bare RuAl(110), surface Ru atom (bonded to 6 Al and 4 Ru, and to C and O of the adsorbate; 0.1 Å above the adsorbate-free surface's top heavy atom; one of 3 alike) beside intact adsorbed Mo(CO)6, coverage 1.00 per nm²
functional: RPBE ΔSCF on r2SCAN+rVV10 geometries
remark: its lab check passed, but had no case like this; at best metastable, as a reacted form is lower
core-level Ru 3d5/2 binding-energy shift (relative to the substrate's own line): 0.26 eV